First-principles data

| Formula | Case | Theory | Backward pull on the NH unit 59.51 fs into the trajectory [eV/Å] | Backward pull on the NH unit 74.95 fs into the trajectory [eV/Å] | Backward pull on the NH unit 91.82 fs into the trajectory [eV/Å] |
|---|---|---|---|---|---|
| Si3N4(0001) (β phase, OH coverage: 6.0 nm⁻², NH coverage: 6.0 nm⁻²) | recoil ejection of NH from the surface, kick along the outward normal to the group NH as a whole, which has 2 N-Si bonds to the surface and whose N lies 1.35 Å below the highest atom, 1.50 nm² cell at 0 K, one trajectory after a recoil of 11.47 eV | r²SCAN molecular dynamics | 0.31 | 0.15 | 0.07 |